Computed values

Sc3Ni4Ge4 in Immm | PBE | net magnetic moment: 0.00 μB per atom
Mn2P2S3Se3 in Cm, -1.5% biaxial strain parallel to (001) | LDA+U | net magnetic moment: 0.00 μB per atom
Ti2CrNiO6 in R3 | PBE+U | net magnetic moment: 0.20 μB per atom
Fe2SO4 in P2_1/c | PBE+U | net magnetic moment: 0.00 μB per atom
Ca2TiMnO6 in Fm-3m | PBE (remark: not the ground state) | net magnetic moment: 0.30 μB per atom
Fe7Sn4 in P-6m2 | AM05 | net magnetic moment: 1.41 μB per atom
Co3Cu3Sn2 in R-3m | PW91 | net magnetic moment: 0.42 μB per atom
MnFeCo6 in P4/mmm | PBE | net magnetic moment: 1.76 μB per atom